Calculated properties

We ran HSE06 on the Pd-Fe compound Pd$_{3}$Fe$_{7}$ in C2/m, monoclinic (no spin) and found that its N(E) within ~0.4 eV of E$_{F}$ is 0.746 states/eV per atom.
When the Sr-Pt-Au-Ga compound Sr$_{2}$PtAuGa$_{12}$ in I4/mmm, tetragonal is calculated with HISS, the N(E) within ~0.4 eV of E$_{F}$ is 0.217 states/eV per atom.
When the Cu-In compound CuIn$_{3}$ in P3m1, trigonal is calculated with LDA, the N(E) within ~0.4 eV of E$_{F}$ is 0.421 states/eV per atom.
When the Nb-Mn compound Nb$_{6}$Mn$_{7}$ in R$\bar{3}$m, rhombohedral is calculated with HSE06, the N(E) within ~0.4 eV of E$_{F}$ is 0.756 states/eV per atom.